First-principles data

Compound & Symmetry & Case & Theory & Remark & Result \\
\hline
diamond (Fd-3m) with Sb on 1.56% of the C sites (2.8×10²¹ cm⁻³) & - & periodic array of neutral dopants, at the undoped r2SCAN lattice, no spin-orbit coupling & TASK on r²SCAN geometries & not checked against measurements & εF − εc for the undoped host with a jellium background at matched electron concentration 0.440 eV \\
bare Al(111) & - & surface Al atom (bonded to 6 Al, and to Cl of the adsorbate; 0.3 Å above the adsorbate-free surface's top heavy atom; one of 4 alike) beside intact adsorbed MoCl5, coverage 0.91 per nm² & RPBE ΔSCF on r²SCAN+rVV10 geometries & its lab check passed, but had no case like this; may be in another magnetic state & Al 2p3/2 binding energy (referenced to the Fermi level, calibrated to one measured line) 72.85 eV; Al 2p3/2 relative binding energy (substrate line set to zero) 0.21 eV \\
(CH3)3CNH2(ads) → CH3C(CH2)(CH3)NH2(ads) + H(ads) on Mo(110) at a CH2CHCHCH2 precoverage of 1.8 nm⁻² & - & 1.12 nm² cell & harmonic transition-state theory on RPBE//rev-vdW-DF2 & the layer has a lower arrangement that the search missed; any barrier to entering the layer is left out; may be too fast, as any rise to the separated fragments isn't counted & log10 of the unblocked reaction probability per gas-surface encounter at 300 °C (no blocking by the layer) -12.3 \\
otherwise clean InP(110) & - & reaction AsH2C(CH3)3(g) + Cl* → AsHC(CH3)3* + HCl(g) (exchange with a surface group; the molecule's H atom bonds to the surface group's Cl atom, and the rest of the molecule stays on the surface) at a surface In atom, a neighbouring P bears H, 1.47 nm² cell & rev-vdW-DF2//r²SCAN+rVV10 & not checked against measurements & reactant adsorption energy (negative if bound) -0.89 eV; energy of the separated products relative to the separated reactants 0.62 eV \\
SiHMe3 adsorbed on bare β-Si3N4(0001) & - & coverage 0.67 per nm², intact & r²SCAN+rVV10 & the surface is metastable, as it has a lower form; at best metastable, as a reacted form is lower in r2SCAN+rVV10 & deformation energy of the substrate 0.20 eV; deformation energy of the adsorbate 0.27 eV; ΔE_int of the deformed adsorbate and slab -1.96 eV; nonlocal correlation contribution to the adsorption energy (dispersion) -0.34 eV \\
amorphous In-Ga-Zn oxide (In:Ga:Zn = 1:1:4) & - & O atom (of those within 4 Å) whose 1s level changes most at an O vacancy (charge +2) & LAK ΔSCF on r²SCAN geometries & not checked against measurements; a learned potential made the glass; some sites include a lasting rearrangement of the glass & 1σ spread of the O 1s core-level binding-energy shift over 24 sites 0.46 eV \\
α-Al2O3 & R-3c & interstitial Ta, charge +1, spin 1, about S6 symmetry, nucleus: O with 4 Al at 1.87 to 2.23 Å and 1 Ta at 2.15 Å, 2.15 Å from the atom with the most spin, mean of 6 alike & hybrid DFT (HSE06) & - & smallest-magnitude principal value of the ¹⁷O hyperfine tensor 0.36 MHz; ¹⁷O principal hyperfine coupling constant (middle by magnitude) -3.36 MHz; ¹⁷O A-tensor eigenvalue of largest magnitude 5.99 MHz; core contribution to the ¹⁷O Fermi contact term 2.13 MHz \\
HfZrO4 (HZO) & Pc, No. 7 & complex formed by W at the Hf position and Mg at the Hf position, polar orthorhombic phase, Hf and Zr in alternate (001) planes, charge +1, spin 1/2, about C1 symmetry, nucleus: Hf with 7 O at 2.02 to 2.28 Å, 2.28 Å from the atom with the most spin & DD-PBE0 on HSE06 geometries & the isotropic part lacks core polarization & isotropic hyperfine coupling constant of ¹⁷⁷Hf -14.4 MHz; ¹⁷⁷Hf anisotropic hyperfine parameter b (A∥ = a + 2b) -0.82 MHz \\